DFT results

r2SCAN+rVV10 gives CsYbI₃ in Pnma, #62 a total magnetic moment per atom of 0.00 μ_B/atom. DFT-PBE gives SrS₂O₇ in C2/c, #15 a total magnetic moment per atom of 0.00 μ_B/atom. DFT-r2SCAN gives ThIrAl in P6̄2m, #189 a total magnetic moment per atom of 0.00 μ_B/atom. r2SCAN+rVV10 predicts that NaOH in Pbcm has a total magnetic moment per atom of 0.00 μ_B/atom. r2SCAN+U+rVV10 gives VWCl₆ in P2/m, #10 a total magnetic moment per atom of 0.00 μ_B/atom. DFT-PBE predicts that BaIn₂Te₄ in Cccm, #66 has a total magnetic moment per atom of 0.00 μ_B/atom. DFT-PBE predicts that CrCoNiGa in F4̄3m, #216 has a total magnetic moment per atom of 0.99 μ_B/atom. DFT-r2SCAN predicts that L21 ThAu₂In has a total magnetic moment per atom of 0.00 μ_B/atom. DFT-PBE predicts that NiV2O6 in P-31m has a total magnetic moment per atom of 0.00 μ_B/atom. DFT-r2SCAN predicts that NaOH·2H₂O in Pmm2, #25 has a total magnetic moment per atom of 0.00 μ_B/atom. r2SCANh gives GaAl₂P₃ in Cmc2₁, #36 a total magnetic moment per atom of 0.00 μ_B/atom. DFT-r2SCAN gives Cs₂LuInF₆ in Fm3̄m, #225 a total magnetic moment per atom of 0.00 μ_B/atom. r2SCAN+rVV10 predicts that CsUTiTe5 in Pmma (remark: the magnetic order is undecided) has a total magnetic moment per atom of 0.00 μ_B/atom. DFT-r2SCAN predicts that AlO(OH) in Pmn2₁, #31 has a total magnetic moment per atom of 0.00 μ_B/atom. DFT-r2SCAN predicts that Y2Co15Cu2 in C2/m has a total magnetic moment per atom of 1.33 μ_B/atom. r2SCAN+U gives LiV₄O₈ in Cc, #9 a total magnetic moment per atom of 0.38 μ_B/atom. DFT-r2SCAN predicts that LuVB₄ in Cmmm, #65 has a total magnetic moment per atom of 0.00 μ_B/atom. DFT-r2SCAN gives ZrPtH in Cmcm, #63 a total magnetic moment per atom of 0.00 μ_B/atom. r2SCANh gives Zn₂Al₃As₃Te₂ in Imm2, #44 a total magnetic moment per atom of 0.00 μ_B/atom. DFT-r2SCAN predicts that Li3Sc4Pt4Si4 in P-43m has a total magnetic moment per atom of 0.00 μ_B/atom. r2SCAN+rVV10 gives RbAcSiSe4 in P21 a total magnetic moment per atom of 0.00 μ_B/atom. DFT-r2SCAN predicts that MnNi6H3 in R3 has a total magnetic moment per atom of 0.61 μ_B/atom. DFT-r2SCAN predicts that γ-TeO2 in P212121 has a total magnetic moment per atom of 0.00 μ_B/atom. r2SCAN+rVV10 predicts that Cs3Sn2Br9 in P3m1 has a total magnetic moment per atom of 0.00 μ_B/atom. DFT-PBE predicts that TaMnCo₂As₂ in P4̄m2, #115 has a total magnetic moment per atom of 0.67 μ_B/atom. DFT-r2SCAN gives chalcopyrite LiInTe2 in I-42d a total magnetic moment per atom of 0.00 μ_B/atom. DFT-PBE gives Cs₃MnCl₆ in P2₁/c, #14 a total magnetic moment per atom of 0.00 μ_B/atom. DFT-r2SCAN gives Na₂CdH₄ in Fddd, #70 a total magnetic moment per atom of 0.00 μ_B/atom. r2SCAN+D4 gives Bi₂O₂S in Pnma, #62 a total magnetic moment per atom of 0.00 μ_B/atom. r2SCAN+rVV10 gives V3AsCl3 in R-3m a total magnetic moment per atom of 0.00 μ_B/atom. r2SCAN+rVV10 predicts that Ba₃Au₂Zn₂Sb₄ in P3̄m1, #164 has a total magnetic moment per atom of 0.00 μ_B/atom. r2SCAN+rVV10 predicts that Pt₃GeBi₅ in P31m, #157 has a total magnetic moment per atom of 0.00 μ_B/atom.